DFT results

According to LAK on r2SCAN geometries, an O atom (bonded to 2 In and 1 Ga; 1.66 Å from the defect) at interstitial H (charge +1; as a hydroxyl; nearest metals In at 2.7 Å, In at 2.8 Å, In at 2.9 Å, In at 3.0 Å and In at 3.1 Å) in amorphous phase of In-Ga-Zn-O with 4:1:1 cation stoichiometry (remark: such values missed their lab check; a learned potential made the glass; includes a lasting rearrangement of the glass) has an oxygen-17 quadrupolar coupling C_Q of 2.69 MHz.

At the HSE06 on r2SCAN geometries level, an O atom (bonded to 1 In, 1 Ga and 1 Zn; 2.83 Å from the defect) at an O vacancy holding one H (charge +1; as H on metal; the missing O was bonded to 2 Ga and 1 Zn; nearest metals Zn at 2.2 Å, Ga at 2.2 Å, Ga at 2.4 Å, Zn at 2.8 Å and Ga at 3.2 Å) in amorphous InGaZnO4 (remark: such values missed their lab check; a learned potential made the glass) shows an oxygen-17 quadrupolar coupling C_Q of 5.53 MHz.